NbRuSb in F-43m | r2SCAN+rVV10, harmonic | maximum phonon frequency (r2SCAN): 301 cm⁻¹ | most negative vibrational frequency with the r2SCAN meta-GGA (0 if all frequencies are real): 0 cm⁻¹ | softest optical mode frequency at the Γ point (r2SCAN, negative for an unstable mode): 191 cm⁻¹ | Sb phonon band center from r2SCAN: 163 cm⁻¹ | RMS displacement of Sb along one axis at 0 K (r2SCAN): 0.0314 angstrom | average force constant of the Sb atoms from the r2SCAN meta-GGA: 212 N/m
Ba2 Bi1 Br1 in R-3m, gap: own, wavelength: 2000, thickness: 500 | r2SCAN+rVV10 with independent particles and r2SCAN+rVV10's gap, at long wavelengths | long-wavelength refractive index (IPA): 2.74 | zero-frequency birefringence at the independent-particle level: 0.031
Hg1 Sn1 Te4 Tl2 in I-42m | DFT-r2SCAN | ion-clamped dielectric constant: 13.74
F6 K2 Sn1 in P-3m1 | DFT-r2SCAN | enthalpy of formation: -2.99 eV/atom
Bi1 Cl1 Sr2 in R-3m | r2SCAN+rVV10 | V/N: 34.6 Å^3/atom
F6 K1 Ta1 in Fm-3m | DFT-PBEsol (remark: without LO-TO splitting) | highest Γ-point phonon frequency: 683 cm⁻¹
Ba2 Bi1 O6 Sc1 in Fm-3m | DFT-r2SCAN | static εr: 26.8
chalcopyrite BeSnAs2 in I-42d, gap: HSE06, wavelength: 1550, thickness: 500 | an independent-particle absorption spectrum (r2SCAN, shifted to HSE06's gap) | calculated offset of the absorption edge above Eg: 0.48 eV | real part of the complex refractive index at 1550 nm: 3.36 | optical birefringence at 1550 nm: 0.160